Computed values

Compound, Space group, System, Theory, Remark, Surface energy [J/m²], experiment
WAlBi (100) surface, I4mm, film thickness 7.0 Å, PET-MAD-S 1.6 (machine-learned potential), "doubtful: the cells may differ in a second way, such as a distortion that only some of them made, so their differences needn't come from the stated change", 0.28, -
AuAlSn2, P-3m1, "(11-20) surface, 4.5 Å film", GGA-PBEsol, -, 0.66, -
WC-type niobium(III) nitride (11-20) surface, -, film thickness 10.2 Å, rev-vdW-DF2, doubtful: it includes the strain energy of another functional's geometry, 3.33, -
ZnHgSTe (11-20) surface, R3m, film thickness 4.3 Å, MACE-MPA-0 (machine-learned potential), -, 0.12, -
MgZnO2 (11-20) surface, R3m, film thickness 9.7 Å, PET-OMat-S (machine-learned potential), -, 1.12, -
SnGeTe2 (110) surface, P4/mmm, film thickness 9.2 Å, WC, -, 0.32, -
In2AlSb2As (11-20) surface, P3m1, film thickness 11.1 Å, PBE+D3(BJ), doubtful: it includes the strain energy of another functional's geometry, 0.60, -
PdNiSi2 (100) surface, Pmn21, film thickness 10.2 Å, GGA-PBEsol, -, 1.79, -
LaAgAl3 (100) surface, I4mm, film thickness 13.1 Å, DFT-LDA, doubtful: it includes the strain energy of another functional's geometry, 1.37, -
HfTa2Ge2Si4, C222, "(001) surface, 6.7 Å film", GGA-PBEsol, -, 2.65, -
tetragonal zirconium(IV) oxide (100) surface, -, film thickness 9.0 Å, revPBE, doubtful: it includes the strain energy of another functional's geometry, 1.10, "ZrO2 (tetragonal, P42/nmc): mean surface energy = 0.9 J/m² (powder, nanostructure, surface enthalpy, nanocrystalline, area from XRD crystallite size, oxide melt solution calorimetry)"
Ta2VC3 (010) surface, Immm, film thickness 4.4 Å, optB88-vdW, doubtful: it includes the strain energy of another functional's geometry, 1.81, -